First-principles data

Crystal	Case	Method	Remark	Band position with Morse anharmonic correction [cm^-1]
a-SiO2 (4.1 OH/nm²)	band of the O-H stretch of hydrogen-bonded OH bonded to Si (the highest in wavenumber of 3 such; one mode per cell) at the reacting site after the step O-H* + SiMe3(NEt2) → O-SiMe2(NEt2)* + CH4, 1.5 nm² surface cell	r²SCAN+rVV10	such values missed their lab check in r2SCAN+rVV10; one small patch, and a learned potential made the glass; the product may have lower forms; rough for a hydrogen-bonded group	3233
β-phase Si3N4 (10-10) surface with areal densities of 4.5 NH2/nm² and 4.5 NH/nm²	band of the symmetric N-H stretch of weakly hydrogen-bonded NH2 bonded to Si (one mode per cell) at the reacting site after the step N-H* + HfCl4 → N-HfCl3* + HCl, 1.3 nm² surface cell	r²SCAN+rVV10	such values missed their lab check in r2SCAN+rVV10; the product may have lower forms; rough for a hydrogen-bonded group	3270
hydroxylated α-Al2O3(0001), with 15.3 bridging OH per nm²	band of the O-H stretch of weakly hydrogen-bonded OH bonded to two Al (the lower in wavenumber of 2 such; one mode per cell) at the reacting site after the step O-SiMe3* + Al2Me6 → O-Al2Me5* + SiMe4 (earlier: SiMe3(NMe2) binds at O-H and loses NMe2 as HNMe2), 1.4 nm² cell	r²SCAN+rVV10	such values missed their lab check in r2SCAN+rVV10; the product may have lower forms; rough for a hydrogen-bonded group	3590
a-InGaZnO4 (6.9 OH/nm²)	band of the O-H stretch of weakly hydrogen-bonded OH bonded to two Zn (the higher in wavenumber of 2 such; one mode per cell) at the reacting site before the step O-MoO2Cl* + H2O → O-MoO2(OH)* + HCl (earlier: MoO2Cl2 binds at O-H and loses Cl as HCl), 1.2 nm² surface cell	r²SCAN+rVV10	such values missed their lab check in r2SCAN+rVV10; one small patch, and a learned potential made the glass; rough for a hydrogen-bonded group	3530
hydroxylated monoclinic HfO2(001), with 7.6 bridging OH per nm²	band of the O-H stretch of hydrogen-bonded OH bonded to two Hf (the higher in wavenumber of 2 such; one mode per cell) at the reacting site after the step O-H* + MoO2Cl2 → O-MoO2Cl* + HCl, 1.1 nm² cell	r²SCAN+rVV10	such values missed their lab check in r2SCAN+rVV10; the product may have lower forms; rough for a hydrogen-bonded group	3093
hydroxylated hexagonal La2O3(0001), with 10.0 OH per nm²	band of the O-H stretch of hydrogen-bonded OH bonded to two La and Mo (one mode per cell) at the reacting site after the step O-H* + MoO2Cl2 → O-MoO2Cl* + HCl, 1.2 nm² cell	r²SCAN+rVV10	such values missed their lab check in r2SCAN+rVV10; one of several forms of this termination; the product may have lower forms; rough for a hydrogen-bonded group	3379
H2S-covered zinc-blende ZnS(110) (one molecule per topmost Zn, degree of dissociation into SH and H equal to 1/3)	band of the S-H stretch of weakly hydrogen-bonded SH2 bonded to Zn (the 3rd highest in wavenumber of 3 such; 2 modes per cell) at the reacting site before the step S-H* + SiMe3(NMe2) → S-SiMe3* + HNMe2, 1.2 nm² surface cell	r²SCAN+rVV10	rough for a hydrogen-bonded group	2137
GaN(10-10), with one NH2 on each top Ga and one H on each top N	band of the N-H stretch of weakly hydrogen-bonded NH bonded to three Ga (one mode per cell) at the reacting site after the step N-H* + HfCl4 → N-HfCl3* + HCl, 1.0 nm² cell	r²SCAN+rVV10	the product may have lower forms; rough for a hydrogen-bonded group	3179